Q: What does r2SCAN+D4, harmonic give for lithium titanium silicate (Li₂TiSiO₅) (space group P4/nmm)?
A: The min. optical phonon freq. at Γ (DFT-r2SCAN, neg. if imag.) is -23 1/cm, the maximum Γ-point phonon frequency ω_max (r²SCAN, no non-analytic term correction) is 1013 1/cm, the r2SCAN minimum phonon frequency ω_min over cell-doubling modes (< 0 if imaginary) is -92 1/cm, the r²SCAN minimum phonon frequency (negative if imaginary, otherwise set to 0) is -92 1/cm and the max. phonon freq. (r2SCAN) is 1059 1/cm.